DFT results

| Formula | Case | Theory | Remark | Infrared intensity I⊥ (per cell, field perpendicular to the surface plane) [km/mol] |
|---|---|---|---|---|
| alpha-cristobalite SiO₂ (101) surface carrying 4.9 × 10¹⁴ single silanols/cm² | band of the Hf-O stretch of OH bonded to Hf (mixed with the motion of the slab's own bonds; Hf-O stretch of O bonded to Hf and Si; 2 modes per cell) at the reacting site after the step O-HfI3* + H2O → O-HfI2(OH)* + HI (earlier: HfI4 binds at O-H and loses I as HI), 1.6 nm² cell | r²SCAN+rVV10 | not checked against measurements; the product may have lower forms; less sure, as it couples to atoms that were held | 11 |